Computed values

When TiMn$_{3}$MgO$_{8}$ (No. 8) is calculated with r²SCAN+U, the energy of formation is -2.4 eV/atom.
When ZnCu$_{4}$Si (No. 63) is calculated with r2SCAN, the unscreened plasma energy of free electrons is 6.86 eV, the least unscreened plasma energy over polarisations is 5.84 eV, the lowest plasmon is 15.73 eV, the plasmonic quality −ε1/ε2 at 633 nm is 1.1, the sunlight absorbed by an opaque piece is 24 % and the daylight through a 10 nm film is 31 %.
When BiInPd$_{2}$ (No. 57) is calculated with r2SCAN, the resistivity times mean free path along worst axis is 18.1 ×10⁻¹⁶ Ω m².
We ran r²SCAN+rVV10 on C$_{11}$H$_{12}$N$_{2}$O$_{2}$ (No. 4) and found that its distance to the next valence band is 0.00 eV.
When vanadium(V) oxyfluoride (No. 19) is calculated with r²SCAN+rVV10, the electron mass (along a) is 14 m_e, the electron mass (along b) is 25 m_e and the electron mass (along c) is 31 m_e.
When Cd$_{2}$CuAgF$_{8}$ (No. 2) is calculated with r²SCAN+U, the site moments (Ag) is 0.58 μB and the site moments (Cu) is -0.79 μB.
When Sr4MgFe3O12 (Im-3m) is calculated with r²SCAN+U (remark: metallic, and in good metals electrons carry most of the heat), the bulk over shear modulus is 1.55, the longitudinal sound speed is 7.03 km/s, the transverse sound speed is 4.14 km/s, the mean sound speed is 4.58 km/s, the Debye temperature is 605 K and the minimum lattice thermal conductivity is 1.7 W/(m K).
When PdRhFe$_{4}$ (No. 216) is calculated with r2SCAN, the colour CIELAB (L*) is 79, the colour CIELAB (a*) is 3, the colour CIELAB (b*) is -4 and the colour CIELAB (C*) is 5.
We ran r2SCAN on RhGeSe (No. 4) and found that its mean Bader charge (Rh) is -0.17 e, its mean Bader charge (Ge) is 0.51 e and its mean Bader charge (Se) is -0.33 e.
When AuPd$_{2}$RhSc$_{4}$ (No. 166) is calculated with r2SCAN, the width of hyperbolic range is 0.00 eV and the mean interband ε2 from 800 to 2500 nm is 21.
When MgZr4In (Cmmm) is calculated with r2SCAN, the permittivity at 633 nm (ε1) is -0.30 and the permittivity at 633 nm (ε2) is 22.
When Ca$_{2}$Sr$_{2}$BaF$_{10}$ (No. 139) is calculated with r2SCAN, the field gradient Vzz (Ba) is -14.1 ×10²¹ V/m², the field gradient's asymmetry (Ba) is 0.00, the quadrupole coupling size (Ba) is 80.3 MHz, the highest NQR line (Ba) is 40.1 MHz, the field gradient Vzz (Sr) is -1.07 ×10²¹ V/m² and the field gradient's asymmetry (Sr) is 0.00.